| Formula | System | Method | Remark | Result |
|---|---|---|---|---|
| amorphous In-Ga-Zn oxide (In:Ga:Zn = 2:3:1) | Ga atom (bonded to 4 O; 2.55 Å from the defect) at interstitial H (charge +1; as a hydroxyl; nearest metals Ga at 2.4 Å, In at 2.5 Å, Ga at 2.5 Å, Ga at 2.8 Å and Ga at 3.0 Å) | r2SCAN meta-GGA | such values missed their lab check; a learned potential made the glass; includes a lasting rearrangement of the glass | ⁷¹Ga NMR quadrupolar coupling parameter C_Q 15.3 MHz; EFG asymmetry parameter η 0.61 |
| amorphous Ga-Zn-O with Ga:Zn = 1:2 | Ga atom (bonded to 4 O; 3.77 Å from the defect) at an O vacancy (charge 0; the missing O was bonded to 1 Ga and 2 Zn; nearest metals Zn at 1.3 Å, Ga at 1.6 Å, Zn at 1.7 Å, Zn at 3.4 Å and Ga at 3.5 Å) | LAK on r2SCAN geometries | such values missed their lab check; a learned potential made the glass; the sign means little, as η is near 1 | ⁷¹Ga NMR quadrupolar coupling parameter C_Q 10.2 MHz |
| amorphous In-Ga-O with In:Ga = 1:2 | Ga atom (bonded to 5 O; 3.12 Å from the defect) at interstitial H (charge -1; as a hydroxyl; nearest metals Ga at 2.5 Å, In at 2.7 Å, Ga at 3.1 Å, In at 3.2 Å and Ga at 3.2 Å) | LAK on r2SCAN geometries | such values missed their lab check; a learned potential made the glass; the structure isn't a minimum in HSE06; metals trap two of the electrons, and in HSE06 such forms are almost never as stable as charge +1; includes a lasting rearrangement of the glass | ⁷¹Ga NMR quadrupolar coupling parameter C_Q 14.0 MHz |
| amorphous In-Ga oxide (In:Ga = 1:1) | Ga atom (bonded to 4 O; 3.11 Å from the defect) at an O vacancy with one H 2.5 Å away (charge -1; as H on metal; the missing O was bonded to 3 In; the metals nearest to the vacant site are In at 1.6 Å, In at 1.9 Å, In at 2.2 Å, Ga at 3.2 Å and In at 3.5 Å) | HSE06 on r2SCAN geometries | such values missed their lab check; a learned potential made the glass; metals trap two of the electrons, and in HSE06 such forms are almost never as stable as charge +1 | ⁷¹Ga NMR quadrupolar coupling parameter C_Q 15.2 MHz |
| amorphous Ga-Zn-O with Ga:Zn = 5:1 | Ga atom (bonded to 4 O; 2.66 Å from the defect) (the lower in coupling of 2 such) at an O vacancy with two H 2.7 and 4.2 Å away (charge +2; as one H on metal and a hydroxyl; the missing O was bonded to 3 Ga; the metals nearest to the vacant site are Ga at 2.0 Å, Ga at 2.1 Å, Ga at 2.4 Å, Ga at 2.8 Å and Ga at 3.4 Å) | HSE06 on r2SCAN geometries | such values missed their lab check; a learned potential made the glass | ⁷¹Ga NMR quadrupolar coupling parameter C_Q 20.3 MHz |
| amorphous Ga-Zn oxide (Ga:Zn = 2:1) | Ga atom (neighbours O at 1.93, 1.97, 1.98, 2.02 and 2.19 Å; H at 1.67 Å; nearest metal Ga at 2.81 Å; 1.67 Å from the defect) at interstitial H (charge -1; as H on metal; nearest metals Ga at 1.7 Å, Zn at 1.8 Å, Ga at 2.2 Å, Zn at 3.0 Å and Ga at 3.1 Å) | r2SCAN meta-GGA | such values missed their lab check; a learned potential made the glass; usually not the lowest form at this charge | ⁷¹Ga NMR quadrupolar coupling parameter C_Q 14.0 MHz; EFG asymmetry parameter η 0.41 |
| amorphous In-Ga-Zn oxide (In:Ga:Zn = 1:4:1) | Ga atom (bonded to 4 O and 1 H; to 4 O without the defect; 2.16 Å from the defect) at interstitial H (charge -1; as H on metal; nearest metals Ga at 1.8 Å, In at 1.9 Å, Ga at 2.2 Å, Ga at 3.2 Å and Ga at 3.3 Å) | HSE06 on r2SCAN geometries | such values missed their lab check; a learned potential made the glass; usually not the lowest form at this charge; includes a lasting rearrangement of the glass | ⁷¹Ga NMR quadrupolar coupling parameter C_Q -11.4 MHz |
| amorphous In-Ga-Zn-O (In:Ga:Zn = 1:3:6) | Ga atom (bonded to 4 O; 3.32 Å from the defect) at an O vacancy holding one H (charge -1; as H on metal; the missing O was bonded to 1 Ga and 3 Zn; nearest metals Zn at 1.5 Å, Ga at 1.7 Å, Zn at 2.0 Å, Zn at 2.3 Å and Ga at 3.4 Å) | r2SCAN meta-GGA | such values missed their lab check; a learned potential made the glass; metals trap two of the electrons, and in HSE06 such forms are almost never as stable as charge +1 | ⁷¹Ga NMR quadrupolar coupling parameter C_Q -12.3 MHz; EFG asymmetry parameter η 0.53 |
| amorphous In-Ga-O with In:Ga = 1:5 | Ga atom (bonded to 5 O at 1.91 to 1.98 Å), defect-free, quenched sample 5 | LAK on r2SCAN geometries | such values missed their lab check; a learned potential made the glass | ⁷¹Ga NMR quadrupolar coupling parameter C_Q 16.7 MHz |
| amorphous In-Ga-O with In:Ga = 2:1 | Ga atom (bonded to 5 O at 1.84 to 2.00 Å), defect-free, quenched sample 7 | LAK on r2SCAN geometries | such values missed their lab check; a learned potential made the glass | ⁷¹Ga NMR quadrupolar coupling parameter C_Q 8.9 MHz |
| amorphous Ga-Zn oxide (Ga:Zn = 1:1) | Ga atom (bonded to 4 O; 3.69 Å from the defect) at interstitial H (charge -1; as H on metal; nearest metals Zn at 1.6 Å, Zn at 1.8 Å, Ga at 2.8 Å, Zn at 2.9 Å and Zn at 2.9 Å) | LAK on r2SCAN geometries | such values missed their lab check; a learned potential made the glass; usually not the lowest form at this charge | ⁷¹Ga NMR quadrupolar coupling parameter C_Q -8.3 MHz |
| a-Ga₂O₃ | Ga atom (bonded to 4 O; 3.37 Å from the defect) at interstitial H (charge -1; as H on metal; nearest metals Ga at 1.5 Å, Ga at 2.6 Å, Ga at 3.4 Å, Ga at 3.4 Å and Ga at 3.5 Å) | r2SCAN meta-GGA | such values missed their lab check; a learned potential made the glass; usually not the lowest form at this charge | ⁷¹Ga NMR quadrupolar coupling parameter C_Q -23.7 MHz; EFG asymmetry parameter η 0.46 |
| InGaZnO₄ in a low-density amorphous state at 5.24 g/cm³ | Ga atom (bonded to 4 O; 3.56 Å from the defect) at interstitial H (charge +1; as a hydroxyl; nearest metals Ga at 2.4 Å, Ga at 2.6 Å, In at 2.8 Å, In at 3.1 Å and Zn at 3.3 Å) | LAK on r2SCAN geometries | such values missed their lab check; a learned potential made the glass; includes a lasting rearrangement of the glass | ⁷¹Ga NMR quadrupolar coupling parameter C_Q -6.5 MHz |
| amorphous In-Ga-Zn-O (In:Ga:Zn = 1:1:4) | Ga atom (bonded to 4 O; 3.86 Å from the defect) at an O vacancy (charge 0; the missing O was bonded to 4 Zn; nearest metals Zn at 1.6 Å, Zn at 1.9 Å, Zn at 1.9 Å, Zn at 3.0 Å and In at 3.6 Å) | LAK on r2SCAN geometries | such values missed their lab check; a learned potential made the glass | ⁷¹Ga NMR quadrupolar coupling parameter C_Q 15.5 MHz |
| amorphous Ga-Zn-O with Ga:Zn = 1:5 | Ga atom (neighbours O at 1.81, 1.82 and 1.83 Å; H at 1.65 Å; nearest metal Zn at 2.89 Å; 1.65 Å from the defect) at an O vacancy holding two H (charge 0; as two H on metals; the missing O was bonded to 1 Ga and 3 Zn; nearest metals Ga at 1.8 Å, Zn at 2.0 Å, Zn at 2.7 Å, Zn at 2.8 Å and Zn at 3.1 Å) | r2SCAN meta-GGA | such values missed their lab check; a learned potential made the glass | ⁷¹Ga NMR quadrupolar coupling parameter C_Q -8.2 MHz; EFG asymmetry parameter η 0.79 |
| amorphous In-Ga-Zn-O (In:Ga:Zn = 3:2:1) | Ga atom (bonded to 5 O; 2.59 Å from the defect) at interstitial H (charge -1; as a hydroxyl; nearest metals Ga at 2.5 Å, Ga at 2.6 Å, Ga at 2.6 Å, In at 2.8 Å and In at 2.8 Å) | r2SCAN meta-GGA | such values missed their lab check; a learned potential made the glass; it may ionize in a larger cell; metals trap two of the electrons, and in HSE06 such forms are almost never as stable as charge +1; includes a lasting rearrangement of the glass | ⁷¹Ga NMR quadrupolar coupling parameter C_Q 21.3 MHz; EFG asymmetry parameter η 0.22 |